Relaxed structures from a DFT study of an adlayer of CH3O on Al-terminated D023-ZrAl3(110)

They can include metastable forms and reference structures, such as a clean host or a free molecule. Learned potentials proposed many of the starting structures, and made any amorphous part.

A slab (Al66CH3OZr18), relaxed in rev-vdW-DF2 with the first 48 atoms held:
89
Lattice="12.1265 0 0 -0.2084 12.1247 0 0 0 27.5" pbc="T T F"
Al 6.063 0 6
Al 0.993 1.01 6
Al 8.05 2.021 6
Al 2.979 3.031 6
Al 10.036 4.042 6
Al 4.966 5.052 6
Al -0.104 6.062 6
Al 6.952 7.073 6
Al 1.882 8.083 6
Al 8.938 9.094 6
Al 3.869 10.104 6
Al 10.925 11.114 6
Al 3.529 0.505 7.417
Zr 10.662 1.439 7.417
Zr 5.437 2.602 7.417
Al 0.444 3.537 7.417
Al 7.502 4.546 7.417
Zr 2.508 5.481 7.417
Zr 9.41 6.644 7.417
Al 4.416 7.579 7.417
Al 11.474 8.588 7.417
Zr 6.481 9.523 7.417
Zr 1.256 10.685 7.417
Al 8.389 11.62 7.417
Al 6.063 0 8.834
Al 0.993 1.01 8.834
Al 8.05 2.021 8.834
Al 2.979 3.031 8.834
Al 10.036 4.042 8.834
Al 4.966 5.052 8.834
Al -0.104 6.062 8.834
Al 6.952 7.073 8.834
Al 1.882 8.083 8.834
Al 8.938 9.094 8.834
Al 3.869 10.104 8.834
Al 10.925 11.114 8.834
Zr 3.451 0.581 10.25
Al 10.584 1.516 10.25
Al 5.515 2.525 10.25
Zr 0.522 3.46 10.25
Zr 7.423 4.623 10.25
Al 2.43 5.558 10.25
Al 9.488 6.567 10.25
Zr 4.495 7.502 10.25
Zr 11.396 8.665 10.25
Al 6.403 9.599 10.25
Al 1.334 10.608 10.25
Zr 8.467 11.543 10.25
Al 6.066 0 11.589
Al 8.05 2.018 11.589
Al 10.036 4.042 11.585
Al 12.019 6.067 11.591
Al 1.877 8.086 11.591
Al 3.868 10.104 11.585
Al 1.003 1.02 11.729
Al 2.966 3.019 11.724
Al 4.977 5.066 11.724
Al 6.943 7.063 11.729
Al 8.956 9.108 11.711
Al 10.911 11.097 11.711
Zr 10.65 1.444 13.051
Zr 5.449 2.591 13.054
Zr 2.494 5.495 13.06
Zr 9.42 6.637 13.051
Zr 6.476 9.535 13.051
Zr 1.263 10.676 13.051
Al 11.445 8.617 13.261
Al 8.437 11.573 13.297
Al 3.468 0.566 13.421
Al 0.504 3.475 13.419
Al 7.439 4.606 13.421
Al 4.48 7.52 13.419
Al 8.052 2.022 14.248
Al 10.034 4.039 14.229
Al 3.872 10.106 14.229
Al 5.854 12.122 14.248
Al 12.014 6.054 14.252
Al 1.891 8.091 14.252
Al 2.97 3.023 14.538
Al 4.974 5.061 14.538
Al 1.004 1.023 14.559
Al 6.941 7.062 14.56
Al 8.893 9.055 14.559
Al 10.963 11.161 14.558
O 9.972 10.066 15.764
H 11.34 8.711 16.611
C 10.591 9.457 16.924
H 9.814 8.97 17.528
H 11.079 10.242 17.519

A slab (Al66CH3OZr18), relaxed in rev-vdW-DF2 with the first 48 atoms held:
89
Lattice="12.1265 0 0 -0.2084 12.1247 0 0 0 27.5" pbc="T T F"
Al 6.063 0 6
Al 0.993 1.01 6
Al 8.05 2.021 6
Al 2.979 3.031 6
Al 10.036 4.042 6
Al 4.966 5.052 6
Al -0.104 6.062 6
Al 6.952 7.073 6
Al 1.882 8.083 6
Al 8.938 9.094 6
Al 3.869 10.104 6
Al 10.925 11.114 6
Al 3.529 0.505 7.417
Zr 10.662 1.439 7.417
Zr 5.437 2.602 7.417
Al 0.444 3.537 7.417
Al 7.502 4.546 7.417
Zr 2.508 5.481 7.417
Zr 9.41 6.644 7.417
Al 4.416 7.579 7.417
Al 11.474 8.588 7.417
Zr 6.481 9.523 7.417
Zr 1.256 10.685 7.417
Al 8.389 11.62 7.417
Al 6.063 0 8.834
Al 0.993 1.01 8.834
Al 8.05 2.021 8.834
Al 2.979 3.031 8.834
Al 10.036 4.042 8.834
Al 4.966 5.052 8.834
Al -0.104 6.062 8.834
Al 6.952 7.073 8.834
Al 1.882 8.083 8.834
Al 8.938 9.094 8.834
Al 3.869 10.104 8.834
Al 10.925 11.114 8.834
Zr 3.451 0.581 10.25
Al 10.584 1.516 10.25
Al 5.515 2.525 10.25
Zr 0.522 3.46 10.25
Zr 7.423 4.623 10.25
Al 2.43 5.558 10.25
Al 9.488 6.567 10.25
Zr 4.495 7.502 10.25
Zr 11.396 8.665 10.25
Al 6.403 9.599 10.25
Al 1.334 10.608 10.25
Zr 8.467 11.543 10.25
Al 6.064 0.001 11.585
Al 8.047 2.026 11.591
Al 10.031 4.044 11.591
Al -0.105 6.062 11.585
Al 1.885 8.083 11.589
Al 3.869 10.102 11.589
Al 1.005 1.024 11.723
Al 2.97 3.022 11.729
Al 4.983 5.066 11.711
Al 6.938 7.055 11.711
Al 8.948 9.103 11.729
Al 10.911 11.103 11.723
Zr 10.648 1.453 13.059
Zr 5.447 2.595 13.051
Zr 2.504 5.493 13.051
Zr 9.417 6.634 13.051
Zr 6.469 9.526 13.051
Zr 1.267 10.674 13.054
Al 7.472 4.575 13.26
Al 4.465 7.531 13.298
Al 3.466 0.565 13.421
Al 0.507 3.478 13.418
Al 11.413 8.649 13.421
Al 8.449 11.558 13.418
Al -0.101 6.065 14.229
Al 1.881 8.081 14.248
Al 3.87 10.105 14.248
Al 5.852 12.121 14.229
Al 8.041 2.011 14.252
Al 10.045 4.05 14.252
Al 1.001 1.02 14.538
Al 10.915 11.106 14.538
Al 2.968 3.021 14.56
Al 4.92 5.013 14.558
Al 6.99 7.118 14.558
Al 8.949 9.105 14.559
O 6.002 6.019 15.764
H 7.36 4.637 16.585
C 6.632 5.398 16.912
H 5.856 4.925 17.53
H 7.145 6.172 17.499

A slab (Al66CH3OZr18), relaxed in rev-vdW-DF2 with the first 48 atoms held:
89
Lattice="12.1265 0 0 -0.2084 12.1247 0 0 0 27.5" pbc="T T F"
Al 6.063 0 6
Al 0.993 1.01 6
Al 8.05 2.021 6
Al 2.979 3.031 6
Al 10.036 4.042 6
Al 4.966 5.052 6
Al -0.104 6.062 6
Al 6.952 7.073 6
Al 1.882 8.083 6
Al 8.938 9.094 6
Al 3.869 10.104 6
Al 10.925 11.114 6
Al 3.529 0.505 7.417
Zr 10.662 1.439 7.417
Zr 5.437 2.602 7.417
Al 0.444 3.537 7.417
Al 7.502 4.546 7.417
Zr 2.508 5.481 7.417
Zr 9.41 6.644 7.417
Al 4.416 7.579 7.417
Al 11.474 8.588 7.417
Zr 6.481 9.523 7.417
Zr 1.256 10.685 7.417
Al 8.389 11.62 7.417
Al 6.063 0 8.834
Al 0.993 1.01 8.834
Al 8.05 2.021 8.834
Al 2.979 3.031 8.834
Al 10.036 4.042 8.834
Al 4.966 5.052 8.834
Al -0.104 6.062 8.834
Al 6.952 7.073 8.834
Al 1.882 8.083 8.834
Al 8.938 9.094 8.834
Al 3.869 10.104 8.834
Al 10.925 11.114 8.834
Zr 3.451 0.581 10.25
Al 10.584 1.516 10.25
Al 5.515 2.525 10.25
Zr 0.522 3.46 10.25
Zr 7.423 4.623 10.25
Al 2.43 5.558 10.25
Al 9.488 6.567 10.25
Zr 4.495 7.502 10.25
Zr 11.396 8.665 10.25
Al 6.403 9.599 10.25
Al 1.334 10.608 10.25
Zr 8.467 11.543 10.25
Al 8.052 2.02 11.586
Al 10.05 4.048 11.599
Al -0.09 6.085 11.597
Al 1.86 8.069 11.597
Al 3.862 10.09 11.599
Al 5.856 12.122 11.586
Al 1.005 1.03 11.718
Al 2.965 3.024 11.724
Al 4.973 5.067 11.724
Al 6.933 7.06 11.718
Al 8.953 9.108 11.718
Al 10.91 11.1 11.718
Zr 10.652 1.432 13.048
Zr 5.447 2.592 13.048
Zr 9.401 6.637 13.049
Zr 6.488 9.532 13.049
Zr 1.263 10.694 13.049
Zr 2.49 5.499 13.06
Al 11.418 8.643 13.313
Al 3.465 0.581 13.413
Al 0.5 3.457 13.419
Al 7.424 4.609 13.413
Al 4.498 7.524 13.419
Al 8.461 11.55 13.419
Al 6.072 0.008 14.237
Al 8.042 2.012 14.237
Al 11.889 5.962 14.229
Al 1.981 8.218 14.229
Al 9.992 3.997 14.252
Al 3.912 10.149 14.252
Al 1.002 1.018 14.547
Al 2.973 3.022 14.541
Al 4.975 5.058 14.541
Al 6.944 7.064 14.547
Al 8.974 9.099 14.552
Al 10.92 11.079 14.552
O 1.308 6.661 15.139
C 1.634 6.341 16.522
H 1.445 5.271 16.689
H 2.699 6.553 16.69
H 1.008 6.953 17.189

A slab (Al66C4H12O4Zr18), relaxed in rev-vdW-DF2 with the first 48 atoms held:
104
Lattice="12.1265 0 0 -0.2084 12.1247 0 0 0 27.5" pbc="T T F"
Al 6.063 0 6
Al 0.993 1.01 6
Al 8.05 2.021 6
Al 2.979 3.031 6
Al 10.036 4.042 6
Al 4.966 5.052 6
Al -0.104 6.062 6
Al 6.952 7.073 6
Al 1.882 8.083 6
Al 8.938 9.094 6
Al 3.869 10.104 6
Al 10.925 11.114 6
Al 3.529 0.505 7.417
Zr 10.662 1.439 7.417
Zr 5.437 2.602 7.417
Al 0.444 3.537 7.417
Al 7.502 4.546 7.417
Zr 2.508 5.481 7.417
Zr 9.41 6.644 7.417
Al 4.416 7.579 7.417
Al 11.474 8.588 7.417
Zr 6.481 9.523 7.417
Zr 1.256 10.685 7.417
Al 8.389 11.62 7.417
Al 6.063 0 8.834
Al 0.993 1.01 8.834
Al 8.05 2.021 8.834
Al 2.979 3.031 8.834
Al 10.036 4.042 8.834
Al 4.966 5.052 8.834
Al -0.104 6.062 8.834
Al 6.952 7.073 8.834
Al 1.882 8.083 8.834
Al 8.938 9.094 8.834
Al 3.869 10.104 8.834
Al 10.925 11.114 8.834
Zr 3.451 0.581 10.25
Al 10.584 1.516 10.25
Al 5.515 2.525 10.25
Zr 0.522 3.46 10.25
Zr 7.423 4.623 10.25
Al 2.43 5.558 10.25
Al 9.488 6.567 10.25
Zr 4.495 7.502 10.25
Zr 11.396 8.665 10.25
Al 6.403 9.599 10.25
Al 1.334 10.608 10.25
Zr 8.467 11.543 10.25
Al 8.05 2.014 11.595
Al 10.036 4.036 11.593
Al -0.099 6.063 11.593
Al 1.889 8.083 11.595
Al 3.877 10.108 11.591
Al 5.851 12.117 11.591
Al 1.011 1.022 11.721
Al 2.968 3.013 11.721
Al 4.981 5.06 11.719
Al 6.931 7.067 11.738
Al 8.943 9.115 11.738
Al 10.917 11.099 11.719
Zr 10.66 1.452 13.066
Zr 5.452 2.582 13.054
Zr 2.496 5.483 13.066
Zr 9.42 6.634 13.065
Zr 6.473 9.53 13.117
Zr 1.277 10.671 13.054
Al 7.498 4.522 13.236
Al 11.498 8.593 13.236
Al 3.5 0.533 13.26
Al 0.509 3.473 13.314
Al 4.477 7.5 13.303
Al 8.469 11.561 13.303
Al 6.075 0.015 14.247
Al 3.854 10.092 14.247
Al 8.059 2.002 14.262
Al 10.059 4.037 14.259
Al -0.099 6.04 14.259
Al 1.9 8.075 14.262
Al 0.972 0.977 14.57
Al 3.013 3.053 14.57
Al 4.929 5.012 14.561
Al 7.064 6.967 14.606
Al 9.045 8.984 14.607
Al 10.964 11.151 14.56
O 7.313 8.704 15.424
O 2.045 1.963 15.81
O 6.008 5.989 15.829
O 10.005 10.059 15.83
H 3.441 0.587 16.57
H 7.211 4.459 16.628
H 11.49 8.797 16.624
H 5.702 9.033 16.704
C 6.783 9.225 16.668
H 6.966 10.309 16.708
C 2.698 1.322 16.927
C 6.604 5.317 16.964
C 10.688 9.474 16.964
H 1.94 0.81 17.538
H 3.201 2.087 17.535
H 7.245 6.024 17.512
H 7.287 8.723 17.509
H 5.801 4.963 17.628
H 9.965 8.911 17.572
H 11.122 10.282 17.572

A slab (Al66C4H12O4Zr18), relaxed in rev-vdW-DF2 with the first 48 atoms held:
104
Lattice="12.1265 0 0 -0.2084 12.1247 0 0 0 27.5" pbc="T T F"
Al 6.063 0 6
Al 0.993 1.01 6
Al 8.05 2.021 6
Al 2.979 3.031 6
Al 10.036 4.042 6
Al 4.966 5.052 6
Al -0.104 6.062 6
Al 6.952 7.073 6
Al 1.882 8.083 6
Al 8.938 9.094 6
Al 3.869 10.104 6
Al 10.925 11.114 6
Al 3.529 0.505 7.417
Zr 10.662 1.439 7.417
Zr 5.437 2.602 7.417
Al 0.444 3.537 7.417
Al 7.502 4.546 7.417
Zr 2.508 5.481 7.417
Zr 9.41 6.644 7.417
Al 4.416 7.579 7.417
Al 11.474 8.588 7.417
Zr 6.481 9.523 7.417
Zr 1.256 10.685 7.417
Al 8.389 11.62 7.417
Al 6.063 0 8.834
Al 0.993 1.01 8.834
Al 8.05 2.021 8.834
Al 2.979 3.031 8.834
Al 10.036 4.042 8.834
Al 4.966 5.052 8.834
Al -0.104 6.062 8.834
Al 6.952 7.073 8.834
Al 1.882 8.083 8.834
Al 8.938 9.094 8.834
Al 3.869 10.104 8.834
Al 10.925 11.114 8.834
Zr 3.451 0.581 10.25
Al 10.584 1.516 10.25
Al 5.515 2.525 10.25
Zr 0.522 3.46 10.25
Zr 7.423 4.623 10.25
Al 2.43 5.558 10.25
Al 9.488 6.567 10.25
Zr 4.495 7.502 10.25
Zr 11.396 8.665 10.25
Al 6.403 9.599 10.25
Al 1.334 10.608 10.25
Zr 8.467 11.543 10.25
Al 8.056 2.018 11.595
Al 10.042 4.04 11.595
Al -0.095 6.064 11.589
Al 1.881 8.074 11.589
Al 3.871 10.098 11.595
Al 5.858 12.118 11.595
Al 1.008 1.018 11.719
Al 2.96 3.024 11.738
Al 4.972 5.072 11.738
Al 6.945 7.057 11.719
Al 8.954 9.108 11.721
Al 10.911 11.099 11.721
Zr 10.651 1.442 13.064
Zr 5.449 2.591 13.068
Zr 2.503 5.486 13.112
Zr 9.432 6.631 13.055
Zr 6.478 9.534 13.064
Zr 1.269 10.663 13.056
Al 3.523 0.479 13.236
Al 7.527 4.552 13.236
Al 0.505 3.46 13.304
Al 4.494 7.519 13.304
Al 11.426 8.635 13.302
Al 8.437 11.574 13.272
Al 12.013 6.058 14.242
Al 1.887 8.092 14.242
Al 8.059 2.005 14.262
Al 10.058 4.037 14.262
Al 3.874 10.082 14.262
Al 5.871 12.115 14.262
Al 0.955 0.969 14.561
Al 3.093 2.926 14.608
Al 5.073 4.941 14.608
Al 6.993 7.111 14.56
Al 8.924 9.056 14.57
Al 10.962 11.13 14.57
O 3.338 4.664 15.422
O 2.033 1.948 15.828
O 6.032 6.018 15.829
O 9.903 10.132 15.814
H 3.223 0.409 16.63
H 7.556 4.808 16.628
H 8.496 11.495 16.579
H 1.721 4.996 16.695
C 2.802 5.191 16.662
H 2.982 6.274 16.697
C 9.252 10.773 16.933
C 2.626 1.275 16.965
C 6.715 5.437 16.965
H 3.277 1.979 17.506
H 3.304 4.693 17.508
H 6.006 4.823 17.54
H 8.763 10.004 17.55
H 10.008 11.298 17.535
H 1.822 0.934 17.633
H 7.095 6.248 17.603

A slab (Al66C4H12O4Zr18), relaxed in rev-vdW-DF2 with the first 48 atoms held:
104
Lattice="12.1265 0 0 -0.2084 12.1247 0 0 0 27.5" pbc="T T F"
Al 6.063 0 6
Al 0.993 1.01 6
Al 8.05 2.021 6
Al 2.979 3.031 6
Al 10.036 4.042 6
Al 4.966 5.052 6
Al -0.104 6.062 6
Al 6.952 7.073 6
Al 1.882 8.083 6
Al 8.938 9.094 6
Al 3.869 10.104 6
Al 10.925 11.114 6
Al 3.529 0.505 7.417
Zr 10.662 1.439 7.417
Zr 5.437 2.602 7.417
Al 0.444 3.537 7.417
Al 7.502 4.546 7.417
Zr 2.508 5.481 7.417
Zr 9.41 6.644 7.417
Al 4.416 7.579 7.417
Al 11.474 8.588 7.417
Zr 6.481 9.523 7.417
Zr 1.256 10.685 7.417
Al 8.389 11.62 7.417
Al 6.063 0 8.834
Al 0.993 1.01 8.834
Al 8.05 2.021 8.834
Al 2.979 3.031 8.834
Al 10.036 4.042 8.834
Al 4.966 5.052 8.834
Al -0.104 6.062 8.834
Al 6.952 7.073 8.834
Al 1.882 8.083 8.834
Al 8.938 9.094 8.834
Al 3.869 10.104 8.834
Al 10.925 11.114 8.834
Zr 3.451 0.581 10.25
Al 10.584 1.516 10.25
Al 5.515 2.525 10.25
Zr 0.522 3.46 10.25
Zr 7.423 4.623 10.25
Al 2.43 5.558 10.25
Al 9.488 6.567 10.25
Zr 4.495 7.502 10.25
Zr 11.396 8.665 10.25
Al 6.403 9.599 10.25
Al 1.334 10.608 10.25
Zr 8.467 11.543 10.25
Al 8.054 2.014 11.596
Al 10.045 4.045 11.608
Al -0.085 6.084 11.597
Al 1.869 8.065 11.597
Al 3.871 10.091 11.603
Al 5.856 12.111 11.589
Al 1.002 1.026 11.727
Al 2.967 3.023 11.735
Al 4.977 5.061 11.707
Al 6.928 7.071 11.726
Al 8.946 9.115 11.727
Al 10.917 11.099 11.701
Zr 5.455 2.578 13.049
Zr 10.653 1.441 13.058
Zr 2.496 5.491 13.052
Zr 9.401 6.64 13.06
Zr 6.492 9.529 13.102
Zr 1.275 10.689 13.051
Al 7.477 4.529 13.233
Al 11.497 8.595 13.18
Al 4.492 7.504 13.299
Al 8.469 11.559 13.294
Al 3.471 0.575 13.407
Al 0.51 3.456 13.407
Al 6.073 0.014 14.235
Al 11.9 5.953 14.237
Al 1.996 8.212 14.245
Al 8.048 1.999 14.269
Al 10.009 3.998 14.273
Al 3.899 10.151 14.252
Al 4.924 4.994 14.538
Al 10.978 11.162 14.54
Al 1.013 1.025 14.565
Al 2.977 3.018 14.563
Al 7.043 6.974 14.608
Al 9.046 8.967 14.609
O 1.277 6.696 15.192
O 7.319 8.703 15.441
O 5.977 5.987 15.827
O 10.019 10.061 15.805
H 7.292 4.542 16.61
C 1.631 6.342 16.554
H 11.564 8.892 16.614
H 1.458 5.265 16.697
H 2.698 6.561 16.71
H 5.702 9.055 16.709
C 6.785 9.242 16.675
H 6.969 10.325 16.703
C 10.704 9.498 16.946
C 6.578 5.308 16.956
H 1.015 6.926 17.256
H 5.784 4.827 17.546
H 7.284 8.75 17.526
H 10.007 8.864 17.515
H 7.104 6.043 17.583
H 11.06 10.318 17.587

A slab (Al66C4H12O4Zr18), relaxed in rev-vdW-DF2 with the first 48 atoms held:
104
Lattice="12.1265 0 0 -0.2084 12.1247 0 0 0 27.5" pbc="T T F"
Al 6.063 0 6
Al 0.993 1.01 6
Al 8.05 2.021 6
Al 2.979 3.031 6
Al 10.036 4.042 6
Al 4.966 5.052 6
Al -0.104 6.062 6
Al 6.952 7.073 6
Al 1.882 8.083 6
Al 8.938 9.094 6
Al 3.869 10.104 6
Al 10.925 11.114 6
Al 3.529 0.505 7.417
Zr 10.662 1.439 7.417
Zr 5.437 2.602 7.417
Al 0.444 3.537 7.417
Al 7.502 4.546 7.417
Zr 2.508 5.481 7.417
Zr 9.41 6.644 7.417
Al 4.416 7.579 7.417
Al 11.474 8.588 7.417
Zr 6.481 9.523 7.417
Zr 1.256 10.685 7.417
Al 8.389 11.62 7.417
Al 6.063 0 8.834
Al 0.993 1.01 8.834
Al 8.05 2.021 8.834
Al 2.979 3.031 8.834
Al 10.036 4.042 8.834
Al 4.966 5.052 8.834
Al -0.104 6.062 8.834
Al 6.952 7.073 8.834
Al 1.882 8.083 8.834
Al 8.938 9.094 8.834
Al 3.869 10.104 8.834
Al 10.925 11.114 8.834
Zr 3.451 0.581 10.25
Al 10.584 1.516 10.25
Al 5.515 2.525 10.25
Zr 0.522 3.46 10.25
Zr 7.423 4.623 10.25
Al 2.43 5.558 10.25
Al 9.488 6.567 10.25
Zr 4.495 7.502 10.25
Zr 11.396 8.665 10.25
Al 6.403 9.599 10.25
Al 1.334 10.608 10.25
Zr 8.467 11.543 10.25
Al 6.062 -0.001 11.592
Al 8.05 2.022 11.592
Al 10.047 4.052 11.607
Al -0.091 6.085 11.596
Al 1.86 8.07 11.596
Al 3.858 10.093 11.607
Al 1.002 1.028 11.713
Al 2.964 3.021 11.72
Al 4.976 5.067 11.72
Al 6.935 7.063 11.713
Al 8.953 9.107 11.713
Al 10.911 11.099 11.713
Zr 10.649 1.435 13.065
Zr 5.447 2.592 13.052
Zr 2.494 5.494 13.072
Zr 9.4 6.638 13.058
Zr 6.485 9.535 13.065
Zr 1.261 10.694 13.059
Al 11.441 8.62 13.218
Al 3.493 0.551 13.267
Al 0.495 3.466 13.32
Al 7.454 4.581 13.267
Al 4.488 7.528 13.319
Al 8.447 11.563 13.317
Al 6.075 0.012 14.25
Al 8.037 2.008 14.25
Al 11.882 5.952 14.229
Al 1.99 8.224 14.23
Al 9.993 4 14.272
Al 3.91 10.147 14.272
Al 0.966 0.996 14.572
Al 3.017 3.055 14.563
Al 4.941 5.014 14.564
Al 6.966 7.099 14.571
Al 8.911 9.057 14.569
Al 10.959 11.145 14.571
O 1.294 6.672 15.143
O 2.037 1.984 15.822
O 5.995 6.014 15.822
O 9.99 10.045 15.803
C 1.639 6.326 16.511
H 3.425 0.581 16.552
H 7.383 4.615 16.56
H 11.466 8.757 16.553
H 1.45 5.253 16.662
H 2.708 6.535 16.669
C 2.701 1.326 16.924
C 6.66 5.364 16.927
C 10.646 9.402 16.913
H 1.026 6.924 17.204
H 1.946 0.825 17.549
H 3.23 2.08 17.525
H 7.189 6.123 17.523
H 9.915 8.791 17.462
H 5.907 4.867 17.556
H 11.055 10.173 17.584

A slab (Al66C6H18O6Zr18), relaxed in rev-vdW-DF2 with the first 48 atoms held:
114
Lattice="12.1265 0 0 -0.2084 12.1247 0 0 0 27.5" pbc="T T F"
Al 6.063 0 6
Al 0.993 1.01 6
Al 8.05 2.021 6
Al 2.979 3.031 6
Al 10.036 4.042 6
Al 4.966 5.052 6
Al -0.104 6.062 6
Al 6.952 7.073 6
Al 1.882 8.083 6
Al 8.938 9.094 6
Al 3.869 10.104 6
Al 10.925 11.114 6
Al 3.529 0.505 7.417
Zr 10.662 1.439 7.417
Zr 5.437 2.602 7.417
Al 0.444 3.537 7.417
Al 7.502 4.546 7.417
Zr 2.508 5.481 7.417
Zr 9.41 6.644 7.417
Al 4.416 7.579 7.417
Al 11.474 8.588 7.417
Zr 6.481 9.523 7.417
Zr 1.256 10.685 7.417
Al 8.389 11.62 7.417
Al 6.063 0 8.834
Al 0.993 1.01 8.834
Al 8.05 2.021 8.834
Al 2.979 3.031 8.834
Al 10.036 4.042 8.834
Al 4.966 5.052 8.834
Al -0.104 6.062 8.834
Al 6.952 7.073 8.834
Al 1.882 8.083 8.834
Al 8.938 9.094 8.834
Al 3.869 10.104 8.834
Al 10.925 11.114 8.834
Zr 3.451 0.581 10.25
Al 10.584 1.516 10.25
Al 5.515 2.525 10.25
Zr 0.522 3.46 10.25
Zr 7.423 4.623 10.25
Al 2.43 5.558 10.25
Al 9.488 6.567 10.25
Zr 4.495 7.502 10.25
Zr 11.396 8.665 10.25
Al 6.403 9.599 10.25
Al 1.334 10.608 10.25
Zr 8.467 11.543 10.25
Al 8.065 2.015 11.596
Al 10.047 4.034 11.611
Al -0.08 6.071 11.596
Al 1.873 8.058 11.596
Al 3.876 10.093 11.612
Al 5.861 12.11 11.596
Al 0.996 1.034 11.724
Al 2.972 3.018 11.716
Al 4.979 5.059 11.716
Al 6.929 7.069 11.724
Al 8.944 9.108 11.723
Al 10.91 11.109 11.723
Zr 5.467 2.572 13.047
Zr 10.658 1.439 13.105
Zr 2.502 5.487 13.055
Zr 9.406 6.625 13.059
Zr 6.482 9.527 13.106
Zr 1.274 10.69 13.06
Al 3.551 0.522 13.226
Al 7.484 4.524 13.226
Al 11.529 8.534 13.155
Al 0.531 3.455 13.312
Al 4.5 7.493 13.312
Al 8.486 11.525 13.304
Al 11.913 5.943 14.248
Al 2 8.195 14.248
Al 6.093 0.006 14.259
Al 8.044 1.992 14.259
Al 10.012 4.011 14.28
Al 3.899 10.128 14.281
Al 1.107 0.925 14.601
Al 3.037 3.058 14.552
Al 4.94 4.994 14.552
Al 7.04 6.96 14.601
Al 9.038 8.961 14.592
Al 11.058 11.019 14.593
O 1.266 6.703 15.227
O 11.521 0.604 15.452
O 7.334 8.677 15.452
O 2.078 1.976 15.848
O 6.005 5.972 15.847
O 10.043 9.993 15.838
H 3.587 0.714 16.59
H 7.294 4.486 16.591
C 1.622 6.353 16.585
H 9.896 0.928 16.715
C 10.979 1.119 16.69
H 11.157 2.203 16.737
H 1.434 5.279 16.738
H 2.692 6.557 16.738
H 5.731 9.014 16.738
C 6.812 9.21 16.69
H 6.984 10.296 16.716
H 11.765 9.481 16.92
C 2.775 1.365 16.956
C 6.627 5.286 16.956
H 10.417 8.306 17.024
C 10.668 9.379 16.989
H 1.017 6.947 17.289
H 11.476 0.614 17.536
H 2.065 0.766 17.548
H 7.211 6.007 17.549
H 7.325 8.722 17.535
H 3.2 2.157 17.591
H 5.842 4.846 17.589
H 10.305 9.874 17.903

A slab (Al66C6H18O6Zr18), relaxed in rev-vdW-DF2 with the first 48 atoms held:
114
Lattice="12.1265 0 0 -0.2084 12.1247 0 0 0 27.5" pbc="T T F"
Al 6.063 0 6
Al 0.993 1.01 6
Al 8.05 2.021 6
Al 2.979 3.031 6
Al 10.036 4.042 6
Al 4.966 5.052 6
Al -0.104 6.062 6
Al 6.952 7.073 6
Al 1.882 8.083 6
Al 8.938 9.094 6
Al 3.869 10.104 6
Al 10.925 11.114 6
Al 3.529 0.505 7.417
Zr 10.662 1.439 7.417
Zr 5.437 2.602 7.417
Al 0.444 3.537 7.417
Al 7.502 4.546 7.417
Zr 2.508 5.481 7.417
Zr 9.41 6.644 7.417
Al 4.416 7.579 7.417
Al 11.474 8.588 7.417
Zr 6.481 9.523 7.417
Zr 1.256 10.685 7.417
Al 8.389 11.62 7.417
Al 6.063 0 8.834
Al 0.993 1.01 8.834
Al 8.05 2.021 8.834
Al 2.979 3.031 8.834
Al 10.036 4.042 8.834
Al 4.966 5.052 8.834
Al -0.104 6.062 8.834
Al 6.952 7.073 8.834
Al 1.882 8.083 8.834
Al 8.938 9.094 8.834
Al 3.869 10.104 8.834
Al 10.925 11.114 8.834
Zr 3.451 0.581 10.25
Al 10.584 1.516 10.25
Al 5.515 2.525 10.25
Zr 0.522 3.46 10.25
Zr 7.423 4.623 10.25
Al 2.43 5.558 10.25
Al 9.488 6.567 10.25
Zr 4.495 7.502 10.25
Zr 11.396 8.665 10.25
Al 6.403 9.599 10.25
Al 1.334 10.608 10.25
Zr 8.467 11.543 10.25
Al 8.065 2.015 11.596
Al 10.047 4.034 11.611
Al -0.079 6.071 11.596
Al 1.873 8.058 11.595
Al 3.876 10.093 11.612
Al 5.861 12.11 11.596
Al 0.997 1.033 11.724
Al 2.973 3.018 11.716
Al 4.979 5.059 11.715
Al 6.93 7.069 11.724
Al 8.944 9.108 11.723
Al 10.91 11.108 11.723
Zr 5.467 2.572 13.047
Zr 10.658 1.438 13.105
Zr 2.502 5.488 13.057
Zr 9.406 6.625 13.059
Zr 6.482 9.527 13.105
Zr 1.274 10.689 13.06
Al 3.551 0.522 13.225
Al 7.484 4.524 13.225
Al 11.53 8.533 13.156
Al 0.532 3.454 13.312
Al 4.502 7.492 13.312
Al 8.486 11.526 13.303
Al 11.913 5.941 14.247
Al 2.003 8.195 14.246
Al 6.093 0.006 14.259
Al 8.045 1.992 14.259
Al 10.013 4.011 14.28
Al 3.899 10.128 14.281
Al 1.108 0.923 14.601
Al 3.038 3.057 14.552
Al 4.942 4.993 14.551
Al 7.041 6.961 14.602
Al 9.038 8.961 14.591
Al 11.057 11.019 14.593
O 1.276 6.695 15.22
O 11.523 0.604 15.451
O 7.335 8.679 15.452
O 2.08 1.973 15.847
O 6.006 5.971 15.848
O 10.04 9.995 15.838
H 3.624 0.753 16.588
H 7.338 4.52 16.587
C 1.636 6.342 16.577
H 9.9 0.928 16.718
C 10.983 1.119 16.69
H 11.159 2.204 16.735
H 1.45 5.268 16.727
H 2.707 6.547 16.726
H 5.733 9.02 16.74
C 6.814 9.214 16.69
H 6.988 10.3 16.714
H 11.759 9.437 16.901
C 2.779 1.361 16.954
C 6.63 5.283 16.955
C 10.66 9.383 16.992
H 10.366 8.322 17.057
H 1.033 6.936 17.283
H 11.482 0.617 17.535
H 2.083 0.718 17.515
H 7.329 8.726 17.535
H 3.159 2.153 17.618
H 5.85 4.794 17.558
H 7.169 6.012 17.579
H 10.335 9.914 17.9
